We ran HSEsol on Al4Be6Si8C11N4 [P3m1] and found that its formation energy is -0.6 eV per atom.